Calculated properties

rhombohedral K2LiAlH6 (R-3m) | r²SCAN | ρ: 1.62 g/cm3 | cohesive energy: 2.46 eV/atom [measured: density 1.571 g/cm³]
triclinic LiMn2Br6 (P1) | r2SCAN+rVV10 | ρ: 4.32 g/cm3 | cohesive energy: 3.15 eV/atom | D(EF): 0.29 per eV per atom